First-principles data

Crystal & Symmetry & Method & Mean atomic volume [Å^3/atom] \\
\hline
HfS2 & R-3m & rev-vdW-DF2 & 22 \\